Computed values

r2SCAN+rVV10 shifted to the HSE06 gap predicts that C10H14Cl2MnN2O2 in P-1 has an onset of direct absorption at 1 per μm of 5.61 eV, a calculated onset above band gap of 1.75 eV, an onset of direct absorption at 10 per μm of 5.80 eV, a direct absorption at 589 nm of 0.00 per μm and an efficiency of an ideal solar cell 0.5 μm thick by direct absorption of 0.0 %.
r2SCAN shifted to the HSE06 gap predicts that KLiSeO3·2H2O in P1 has an onset of direct absorption at 1 per μm of 6.44 eV, a calculated onset above band gap of 0.36 eV, an onset of direct absorption at 10 per μm of 6.49 eV, a direct absorption at 589 nm of 0.00 per μm and an efficiency of an ideal solar cell 0.5 μm thick by direct absorption of 0.0 %.
r2SCAN shifted to the HSE06 gap gives RbH3As4O12 in P1 an onset of direct absorption at 1 per μm of 5.43 eV, a calculated onset above band gap of 0.27 eV, an onset of direct absorption at 10 per μm of 6.30 eV, a direct absorption at 589 nm of 0.00 per μm and an efficiency of an ideal solar cell 0.5 μm thick by direct absorption of 0.0 %.
r2SCAN+rVV10 shifted to the HSE06 gap predicts that C8H12N2O5 in P-1 has an onset of direct absorption at 1 per μm of 6.11 eV, a calculated onset above band gap of 0.13 eV, an onset of direct absorption at 10 per μm of 7.51 eV, a direct absorption at 589 nm of 0.00 per μm and an efficiency of an ideal solar cell 0.5 μm thick by direct absorption of 0.0 %.
r2SCAN+rVV10 shifted to the HSE06 gap predicts that C12H21NO in P-1 has an onset of direct absorption at 1 per μm of 7.02 eV, a calculated onset above band gap of 0.19 eV, an onset of direct absorption at 10 per μm of 8.15 eV, a direct absorption at 589 nm of 0.00 per μm and an efficiency of an ideal solar cell 0.5 μm thick by direct absorption of 0.0 %.
r2SCAN shifted to the HSE06 gap gives Y2O2CN2 in P6_3/mmc an onset of direct absorption at 1 per μm of 5.91 eV, a calculated onset above band gap of 0.72 eV, an onset of direct absorption at 10 per μm of 6.08 eV, a direct absorption at 589 nm of 0.00 per μm and an efficiency of an ideal solar cell 0.5 μm thick by direct absorption of 0.0 %.
r2SCAN shifted to the HSE06 gap gives trirutile Li2GeF6 an onset of direct absorption at 1 per μm of 9.25 eV, a calculated onset above band gap of 0.44 eV, an onset of direct absorption at 10 per μm of 9.65 eV, a direct absorption at 589 nm of 0.00 per μm and an efficiency of an ideal solar cell 0.5 μm thick by direct absorption of 0.0 %.
r2SCAN+U shifted to the HSE06 gap predicts that Cr2Ga2Bi2O9 in Pbam has an onset of direct absorption at 1 per μm of 3.69 eV, a calculated onset above band gap of 0.59 eV, an onset of direct absorption at 10 per μm of 4.95 eV, a direct absorption at 589 nm of 0.00 per μm and an efficiency of an ideal solar cell 0.5 μm thick by direct absorption of 0.6 %.
r2SCAN+U shifted to the HSE06 gap predicts that MgNiMn3O8 in R-3m has an onset of direct absorption at 1 per μm of 3.39 eV, a calculated onset above band gap of 0.16 eV, an onset of direct absorption at 10 per μm of 3.76 eV, a direct absorption at 589 nm of 0.00 per μm and an efficiency of an ideal solar cell 0.5 μm thick by direct absorption of 1.6 %.
r2SCAN+rVV10 shifted to the HSE06 gap predicts that C18H28Br2 in P-1 has an onset of direct absorption at 1 per μm of 5.04 eV, a calculated onset above band gap of 0.02 eV, an onset of direct absorption at 10 per μm of 5.04 eV, a direct absorption at 589 nm of 0.00 per μm and an efficiency of an ideal solar cell 0.5 μm thick by direct absorption of 0.0 %.
r2SCAN+rVV10 shifted to the HSE06 gap gives C16H18Cl2N2Pd in P-1 an onset of direct absorption at 1 per μm of 3.48 eV, a calculated onset above band gap of 0.10 eV, an onset of direct absorption at 10 per μm of 3.54 eV, a direct absorption at 589 nm of 0.00 per μm and an efficiency of an ideal solar cell 0.5 μm thick by direct absorption of 1.4 %.
r2SCAN shifted to the HSE06 gap predicts that SnTi2CaO6 in Amm2 has an onset of direct absorption at 1 per μm of 3.16 eV, a calculated onset above band gap of 0.28 eV, an onset of direct absorption at 10 per μm of 3.92 eV, a direct absorption at 589 nm of 0.00 per μm and an efficiency of an ideal solar cell 0.5 μm thick by direct absorption of 3.4 %.
r2SCAN shifted to the HSE06 gap predicts that TaK3O4 in Fmm2 has an onset of direct absorption at 1 per μm of 6.49 eV, a calculated onset above band gap of 0.90 eV, an onset of direct absorption at 10 per μm of 7.03 eV, a direct absorption at 589 nm of 0.00 per μm and an efficiency of an ideal solar cell 0.5 μm thick by direct absorption of 0.0 %.
r2SCAN shifted to the HSE06 gap+SOC gives TaBiRa2O6 in C2/m an onset of direct absorption at 1 per μm of 3.08 eV, a calculated onset above band gap of 0.01 eV, an onset of direct absorption at 10 per μm of 3.68 eV, a direct absorption at 589 nm of 0.00 per μm and an efficiency of an ideal solar cell 0.5 μm thick by direct absorption of 3.6 %.
r2SCAN shifted to the HSE06 gap+SOC gives V2U2Cs4O13 in Pmmn an onset of direct absorption at 1 per μm of 3.79 eV, a calculated onset above band gap of 0.36 eV, an onset of direct absorption at 10 per μm of 4.73 eV, a direct absorption at 589 nm of 0.00 per μm and an efficiency of an ideal solar cell 0.5 μm thick by direct absorption of 0.4 %.
r2SCAN shifted to the HSE06 gap+SOC predicts that C12H19BiN2O4S in Pc has an onset of direct absorption at 1 per μm of 4.82 eV, a calculated onset above band gap of 0.06 eV, an onset of direct absorption at 10 per μm of 4.85 eV, a direct absorption at 589 nm of 0.00 per μm and an efficiency of an ideal solar cell 0.5 μm thick by direct absorption of 0.0 %.